DFT results

Formula; Space group; System; Theory; Remark; Result
Si; -; niobium interstitial defect (Nb(i)), charge +2, spin 3/2, about Td symmetry, nucleus: Si with 4 Si at 2.36 Å, 9.73 Å from the atom with the most spin, mean of 12 alike; r2SCAN on HSE06 geometries; "sensitive to the k-mesh; the isotropic part lacks core polarization"; "²⁹Si Fermi contact term -0.93 MHz; axial component b of the ²⁹Si hyperfine tensor (A∥ = a + 2b) -0.17 MHz"
clean RuAl(110); -; "surface Ru atom (bonded to 6 Al and 4 Ru, and to 2 C of the adsorbate; 0.2 Å above the adsorbate-free surface's top heavy atom) beside intact adsorbed tricarbonyl(2,3-dimethylbutadiene)ruthenium, 1.00 nm⁻² coverage"; RPBE ΔSCF on r2SCAN+rVV10 geometries; "its lab check passed, but had no case like this; at best metastable, as a reacted form is lower"; XPS chemical shift of Ru 3d5/2 from the substrate component 0.56 eV
bare Ru(0001); -; "tricarbonyl(1,3-cyclohexadiene)ruthenium adsorbed on a full inhibitor layer of aniline (bound by aniline → C6H6N* + ½ H2; 1.9 per nm²), 1.57 nm² cell"; r2SCAN+rVV10; -; "shortest adsorbate–surface H–Ru distance (H of the adsorbate, Ru of the surface) 2.45 Å; height of the precursor Ru atom above the topmost heavy atom of the undisturbed layer 2.9 Å; net Bader charge on the adsorbed molecule -0.08 e"
tetragonal (P42/nmc) phase of Hf0.5Zr0.5O2 doped with Er on 6.25% of cation sites, with 1.56% of the O sites vacant for charge compensation; -; relaxed lattice parameters and positions (zero stress), one Hf15Zr15Er2O63 SQS, no configurational averaging; HSE06 on r2SCAN+rVV10 geometries; "not checked against measurements; 4f levels left out"; calculated bandgap (counting any defect levels) 5.80 eV
zinc-blende-type AlN alloyed with Zn and Ti at cation fractions of 4.17% and 4.17%, respectively; -; relaxed lattice parameters and positions (zero stress), one Al44Zn2Ti2N48 SQS, no configurational averaging; r2SCAN+rVV10; not checked against measurements; relative energy (wurtzite phase = 0) 55.5 meV per formula unit
hafnium oxide HfO2; No. 29; tungsten-for-hafnium substitution (W(Hf)); G0W0 from r2SCAN + r2SCAN relaxation energies; "spin-orbit coupling matters here, and is left out; less sure for a partly filled d or f shell; the host's gap may be too narrow; not converged with the cell's size; not checked against measurements"; "transition level ε(+2/+1) measured from the VBM 3.02 eV; transition level ε(-3/-4) measured from the VBM 5.43 eV"
bare platinum(111); -; "reaction RuCp2 → C10H9Ru* + H* (by C-H scission; RuCp2 = bis(cyclopentadienyl)ruthenium), 1.07 nm² surface unit cell"; optB88-vdW//r2SCAN+rVV10; "r2SCAN+rVV10 missed its lab check on barriers; a higher saddle may lie on the way; crowded by its periodic images; its electronic state is in doubt; the adsorbed molecule has a nearly broken bond"; barrier height measured from the adsorbed state 1.04 eV
MgF2(110); -; reaction MgCl* + F* → Mg vacancy + MgFCl(g) at a top Mg atom (originally bonded to 5 F), surface unit cell of 1.58 nm²; r2SCAN+rVV10; "not checked against measurements; a state may be metastable"; energy change on desorption of the etch product 5.14 eV